DFT results

| Compound | System | Theory | Remark | Result |
|---|---|---|---|---|
| non-crystalline SiO2 with 4.1 surface OH groups per square nanometer | reaction C4H12NSi* + H2O → C4H13NOSi + H* at a full inhibitor layer of bis(dimethylamino)dimethylsilane (bound by SiMe2(NMe2)2 + H* → SiC4H12N* + C2H7N; 2.1 per nm²), 10 Pa gas pressure, 1.45 nm² cell | transition-state theory on HSE06-D3(BJ)//r²SCAN+rVV10 | r2SCAN+rVV10 missed its lab check on layers' densities and losses; one patch of a glass that a learned potential made; the loss may only thin the layer; the slab has a lower form | log10 of the net rate per site in s⁻¹ at 150 °C, ignoring competing reactions -12.7; log10 of the net rate per site in s⁻¹ at 250 °C, ignoring competing reactions -10.3; log10 of the net rate per site in s⁻¹ at 350 °C, ignoring competing reactions -8.7; log10 of the net rate per site in s⁻¹ at 450 °C, ignoring competing reactions -7.5 |
| non-crystalline Al2O3 with 7.2 surface OH groups per square nanometer | reaction Mo(CO)6 → Mo(CO)5* + CO at a full inhibitor layer of methanesulfonic acid (bound by MeSO3H + OH* → CH3SO3* + H2O; 3.6 per nm²), less one molecule per cell,, 10 Pa gas pressure, 1.11 nm² cell | transition-state theory on optB88-vdW//r²SCAN+rVV10 | not checked against measurements; from a constrained structure, not a true saddle; one patch of a glass that a learned potential made; the slab has a lower form; with estimated vibrations | log10 of the net rate per site in s⁻¹ at 150 °C, ignoring competing reactions -11.6; log10 of the net rate per site in s⁻¹ at 250 °C, ignoring competing reactions -9.3; log10 of the net rate per site in s⁻¹ at 350 °C, ignoring competing reactions -7.7 |
| amorphous Si3N4 film surface with NH2 and NH site densities of 4.3 and 4.3 nm⁻², respectively | reaction N-H* + Hf(MeCp)2Me(OMe) → N-Hf(MeCp)2Me* + MeOH (Hf(MeCp)2Me(OMe) = methoxo(methyl)bis(methylcyclopentadienyl)hafnium), 10 Pa gas pressure, 1.16 nm² cell | transition-state theory on rev-vdW-DF2//r²SCAN+rVV10 | this method missed its lab check on sticking probabilities; its edge-sharing tetrahedra may be unusually reactive; one patch of a glass that a learned potential made; the slab has a lower form | log10 of the net rate per site in s⁻¹ at 150 °C, ignoring competing reactions -6.2; log10 of the net rate per site in s⁻¹ at 250 °C, ignoring competing reactions -6.0; log10 of the net rate per site in s⁻¹ at 350 °C, ignoring competing reactions -5.9; log10 of the net rate per site in s⁻¹ at 450 °C, ignoring competing reactions -5.7 |
| bare ruthenium(0001) | reaction MoCl5 → MoCl4* + Cl* at a full inhibitor layer of aniline (bound by aniline → C6H6N* + ½ H2; 1.9 per nm²), less one molecule per cell,, 10 Pa gas pressure, 1.57 nm² cell | transition-state theory on rev-vdW-DF2//r²SCAN+rVV10 | not checked against measurements; an unconfirmed saddle; its electronic state is in doubt; other bonds change too; the product can fall back, so it assumes a further step that takes 1 s; with estimated vibrations | log10 of the net rate per site in s⁻¹ at 250 °C, ignoring competing reactions 4.1; log10 of the net rate per site in s⁻¹ at 400 °C, ignoring competing reactions 3.7; log10 of the net rate per site in s⁻¹ at 550 °C, ignoring competing reactions 3.2 |